Computed values

Task: estimate the r2SCAN+rVV10 result for Mo(110) on a tetragonal zirconia-structured HfO2(101) substrate (remark: this method failed a lab check: a work of adhesion's change between two substrates).
Answer: separation work 1.87 J/m^2, min(W_sep, 2γ_metal) 1.87 J/m^2 and equilibrium wetting angle θ_eq 116 °